First-principles data

Within r²SCAN with a full core hole, an O atom (neighbours Ga at 1.85 Å (which has 4 O), In at 2.02 Å (5 O), In at 2.08 Å (5 O)) in low-density amorphous InGaZnO₄ (5.24 g/cm³) (defect-free, quenched sample 6, 1 eV broadening, energy scale calibrated to ZnO's measured peak) (remark: not checked against measurements; a learned potential made the glass) is found to have an O K-edge XAS peak cross-section (1st of 3 peaks) of 0.74 Mb, an oxygen K-edge photoabsorption cross section at peak 2 of 3 of 0.80 Mb and an O K-edge XANES peak cross-section (peak 3 of 3) of 1.01 Mb.